First-principles data

compound; symmetry; case; method; remark; result
clean monoclinic ZrO2(001); -; ordered monolayer of the amine C12H27N (R-NH2 → RNH2*, R = dodecyl); r2SCAN+rVV10 on rev-vdW-DF2 geometries; "not checked against measurements; the surface may rebuild to a lower form; a small difference, which magnifies errors; at one density or more, includes a rearrangement of the surface"; reaction energy per added molecule (on going from 2.48 to 3.73 per nm², negative if favourable) -2.3 eV
Pca2₁ Hf0.5Zr0.5O2 with Y on 6.25% and P on 6.25% of the cation sites; -; no applied stress, random alloy modelled by one Hf14Zr14Y2P2O64 SQS, single-domain, axis convention: 1 the longest axis, 3 parallel to P on the fluorite-referenced branch; r2SCAN+rVV10; not checked against measurements; "piezoelectric constant e31 -1.23 C/m²; piezoelectric constant e32 -1.51 C/m²; piezoelectric constant e15 0.00 C/m²; piezoelectric constant e24 0.72 C/m²"
clean MgO(100) slab; -; Ga atom (bonded to 3 C, and to O of the surface) of intact adsorbed GaEt3, areal coverage of 0.71 per square nanometer; PBEsol ΔSCF on r2SCAN+rVV10 geometries; "its lab check passed, but had no case like this; its calibration, in a metal, may not carry over"; core-level Ga 2p3/2 binding energy (from the vacuum level of the adsorbate-free surface, calibrated to one measured line) 1120.57 eV
monoclinic HfO2; P21/c; N on O's site next to interstitial Li, charge 0, on the O site with 4 Hf at 2.14 to 2.25 Å, atom: Li with 4 O at 1.82 to 2.15 Å, 1 N at 2.09 Å and 3 Hf at 2.40 to 2.81 Å, part of the defect; r2SCAN ΔSCF; such values missed their lab check, which had only other elements; "core-level Li 1s binding-energy shift (relative to Li on Hf's site at charge -3) 0.60 eV; initial-state part of the Li 1s shift (relative to Li on Hf's site at charge -3) 1.45 eV; final-state (screening) part of the Li 1s shift (relative to Li on Hf's site at charge -3) -0.85 eV"
aqueous scission of the Si-Si bond in SiF2-Si by OH⁻ together with N(CH3)4⁺ on the edge of a 10-atom silicon cage terminated with H, a cluster model of Si (100); -; 1 M pre-complexed etchant, +3 explicit H2O, associative route; PBE0-D3(BJ)/SMD//B3LYP-D4; "this method missed its lab check; rough, as its top isn't a saddle"; "Gibbs energy barrier at 25 °C (largest rise from the reactants or any minimum reached first) 40.8 kJ/mol; log10 of the Eyring rate per bond in s⁻¹ (25 °C, 1 mol/L of preassociated etchant) 5.6"
alpha-Al2O3; R-3c; C on O's site, neutral, 2 unpaired electrons, 1e20 defects/cm³, 300 K, relaxation-time approximation; HSE06 (partly with r2SCAN force constants) + T-matrix and Boltzmann transport; "the same calculation in r2SCAN missed its lab check; leaves out scattering by the defect's spin or reorientation"; "phonon frequency (below which 50% of the heat is carried) 4.7 THz; phonon mean free path (below which 50% of the heat is carried) 53 nm"
reaction Ni(tmeda)(CH3)Cl* → Ni(tmeda)Cl* + CH3* on Al-terminated NiAl(100); -; tmeda: tetramethylethylenediamine; rev-vdW-DF2; the saddle has no imaginary mode on a rigid slab; "Ni-C distance in the transition state (breaking bond) 3.35 Å; net Bader charge on the adsorbate in the transition state -2.30 e; zero-point correction to the forward barrier -0.02 eV"
gaseous W(CO)4(NMe3)⁻; -; doublet, anion of: tetracarbonyl(trimethylamine)tungsten; ωB97X-D3(BJ); -; "shortest W-C distance (center to ligand) 1.932 Å; longest W-C distance (center to ligand) 2.024 Å; W-N distance 2.385 Å; smallest C-W-C angle 88 degrees; largest C-W-C angle 161 degrees; smallest C-W-N angle 91 degrees"
amorphous In-Zn oxide (In:Zn = 1:2); -; "O atom (bonded to 2 In and 2 Zn; 2.80 Å from the defect) at an O vacancy holding one H (charge +1; as H on metal; the missing O was bonded to 3 In and 2 Zn; nearest metals Zn at 1.9 Å, In at 2.1 Å, In at 2.5 Å, In at 2.7 Å and Zn at 2.7 Å)"; r2SCAN meta-GGA; "not checked against measurements; a learned potential made the glass; without the cell's charged background, about 0.2 eV higher per unit of positive charge; with the core hole its sign may differ"; "initial-state O 1s binding-energy shift (relative to its element's mean in the defect-free film) 0.02 eV; initial-state O 1s binding-energy shift (relative to the same atom without the defect) 0.06 eV"
B–N bond breaking in the BN model cluster B(NH2)2–NHB(NH2)2 by HF with H3O⁺ in water; -; 1 M pre-complexed etchant, +3 explicit H2O, associative route; LC-ωPBE-D3(BJ)/SMD//B3LYP-D4; "this method missed its lab check; in ωB97M-V/SMD it lies below a neighboring minimum, so is no barrier from that side"; "Gibbs energy of the third transition state relative to the separated reactants (H transfer, 25 °C) -65.0 kJ/mol; Gibbs energy of the fourth transition state relative to the separated reactants (H transfer, 25 °C) -67.8 kJ/mol"
amorphous In-Ga-O with In:Ga = 1:5; -; "O atom (bonded to 3 Ga; 2.96 Å from the defect) at interstitial H (charge -1; as a hydroxyl; nearest metals Ga at 2.6 Å, In at 2.7 Å, Ga at 2.8 Å, Ga at 3.1 Å and Ga at 3.2 Å)"; HSE06 on r2SCAN geometries; "such values missed their lab check; a learned potential made the glass; metals trap two of the electrons, and in HSE06 such forms are almost never as stable as charge +1; includes a lasting rearrangement of the glass"; quadrupole coupling C_Q of ¹⁷O 6.50 MHz
a-Si3N4 with 4.3 NH2/nm² and 4.3 NH/nm²; -; "C atom (in a molecule with no bond to the surface; bonded to H, 2 C and Ru; one of 8 alike) of intact adsorbed Ru(EtCp)2, areal coverage of 0.86 per square nanometer"; PBEsol ΔSCF on r2SCAN+rVV10 geometries; "not checked against measurements; one small patch, and a learned potential made the glass; the surface is metastable, as it has a lower form"; core-level C 1s binding-energy shift (relative to C bonded to H, 2 C and Ru in gaseous Ru(EtCp)2, a mean over 8 such atoms) -0.94 eV
SiH2I2 adsorbed on Si-terminated tetragonal WSi2(112) precovered with 12.9 O per nm²; -; 1.24 nm² cell; optB88-vdW//rev-vdW-DF2; "the same calculation in rev-vdW-DF2 missed its lab check on clean surfaces; the surface itself rearranges; it may split as it lands; may include a further rebuilding of the surface"; adsorption energy (negative if bound) -0.98 eV
reaction Ru(cymene)(chd)* → Ru(cyclo[CH2CHCHCHCHCH])(cymene)* + H* on Ru(10-15) precovered with 5.9 O per nm²; -; 1.69 nm² cell, chd: 1,3-cyclohexadiene, cymene: p-cymene; harmonic transition-state theory on optB88-vdW//rev-vdW-DF2; "the same calculation in rev-vdW-DF2 missed its lab check on clean surfaces' barriers; the layer rearranges into a higher form than its reference, and a lower one may exist; an adsorbate's ring lies on the surface, and has nearly left its metal; an adsorbed state may be short-lived; it may split as it lands; the barrier may be far too high, as the path may not begin at the reactant's lowest pose; the search may have missed a lower arrangement of the layer; may be too fast, as any rise to the separated fragments isn't counted"; "log10 of the forward rate constant in s⁻¹ (200 °C) 7.9; log10 of the forward rate constant in s⁻¹ (300 °C) 8.9; log10 of the forward rate constant in s⁻¹ (400 °C) 9.6"
bilayer of a-Al2O3 on top of a-InGaZn4O7; -; "added N atom (bonded to 4 Al at 1.84 to 1.86 Å; 2.1 Å into the amorphous Al2O3 from the interface) at an O vacancy with 2 N in place of 2 O beside it (charge 0; 0.7 Å into the amorphous Al2O3 from the interface) in a stack"; HSE06 ΔSCF; "atoms' shifts narrowly missed their lab check; one small model of the interface; includes a wider rearrangement of the stack; atoms move off their sites"; core-level N 1s binding energy (on a scale that puts the mean O 1s line of the amorphous Al2O3 at 531 eV, calibrated to one measured line of each element) 396.56 eV
the gas-phase ion-pair formation e⁻ + SeCl(OtBu) → Se(OtBu)⁺ + Cl⁻ + e⁻; -; -; r2SCAN-D4//ωB97X-D3(BJ); not checked against measurements; thermochemical threshold energy at 0 K 7.17 eV
amorphous Si4O5N2; -; reaction Si-N + HBr → Si-Br + H-N of one molecule with one Si-N bond, at one 1.73 Å bond picked as typical, with the attacked Si bonded to 2 O and 2 N, and the leaving N to 3 Si at angles of 123° and 125° to the bond, at the transition state; r2SCAN+rVV10; "a learned potential made the glass; the attacked bond doesn't fully break"; "Bader charge of the attacked Si 3.16 e; Bader charge of the leaving N -2.16 e; Bader charge of the molecule's Br -0.53 e; Bader charge of the transferred H 0.41 e"
wz-GaN:Sr,Si with 25% Sr and 25% Si as percentages of all cation sites; -; cell and ions relaxed to zero stress, single Ga24Sr12Si12N48 SQS cell; r2SCAN+rVV10; not checked against measurements; longitudinal sound speed along c at open circuit 7.09 km/s
a free-standing (0001) film of 6 cation layers cut from wurtzite (P63mc) ZnO; -; 2×2 cell, with 4 × (OH⁻ added on the positive face and H⁺ added on the negative face) per 36 Å² cell; r2SCAN+rVV10; "not checked against measurements; without spin, though a triplet is lower in r2SCAN+rVV10"; "mean bond length of O bound to 4 cations (at the polarization's positive face) 2.04 Å; mean Bader charge of O bound to 4 cations (at the polarization's positive face) -1.13 e; mean bond length of OH bound to 3 cations (at the polarization's positive face) 2.15 Å; mean Bader charge of OH bound to 3 cations (at the polarization's positive face) -0.65 e"
the first intermediate in the aqueous cleavage of the Si-As bond of SiH2(OH)-AsH2 (a cluster model of arsenic-doped silicon) by OH⁻ with N(CH3)4⁺; -; "3 further explicit waters, etchant at 1 mol/L, its parts already together, associative path; at this point: adduct"; ωB97M-V/SMD//B3LYP-D4; -; "Si-As Wiberg bond order (bond to the leaving group) 0.57; intrinsic atomic orbital charge on the central Si 1.16 e; intrinsic atomic orbital charge on the leaving As -0.44 e"
amorphous Ga-Zn-O with Ga:Zn = 1:2; -; "Zn atom (with a share of the trapped electrons; neighbours O at 2.01, 2.02, 2.10 and 2.45 Å; nearest metal Zn at 2.61 Å; 1.61 Å from the defect) at an O vacancy (charge 0; the missing O was bonded to 4 Zn; nearest metals Zn at 1.5 Å, Zn at 1.6 Å, Zn at 1.9 Å, Zn at 2.2 Å and Zn at 3.1 Å)"; HSE06 on r2SCAN geometries; "such values missed their lab check; a learned potential made the glass"; "quadrupole coupling C_Q of ⁶⁷Zn 26.8 MHz; field-gradient asymmetry η 0.22"
adsorbed N atom on the Pt(111) surface; -; N adlayer at 10.6 at./nm² (5 at./cell), energetically preferred site of the most weakly held atom, rest of the layer still on the surface; rev-vdW-DF2; metastable, as a structure with two adatoms bonded lies lower; "height of N above the clean surface's top atoms 1.28 Å; distance from N to the nearest Pt 1.95 Å; distance from N to the nearest other N of the layer 2.56 Å; Bader charge of N -0.49 e"
α-cristobalite SiO2(101) with 4.9 single silanols per nm²; -; "band of the N-C stretch of CH3 bonded to N (mixed with the torsion of OH bonded to Si; C-C stretch of CH3 bonded to C; the lower in wavenumber of 2 such; one mode per cell) at the reacting site after the step O-H* + Hf(NEtMe)4 → O-Hf(NEtMe)3* + HNEtMe, 1.6 nm² cell"; r2SCAN+rVV10; "not checked against measurements; the product may have lower forms"; infrared intensity (per cell, field normal to the surface) 3.7 km/mol
HfZrO4; #7; Sc–Y complex (Sc_Hf–Y_Zr), polar orthorhombic phase, Hf and Zr in alternate (001) planes, charge -1, spin 1/2, about C1 symmetry, nucleus: Zr with 7 O at 1.99 to 2.27 Å, 3.13 Å from the atom with the most spin; r2SCAN on HSE06 geometries; this charge is never the stable one; "quadrupole coupling eQVzz/h of ⁹¹Zr 29.1 MHz; net spin on the atom (in its Voronoi cell) -0.005 electrons"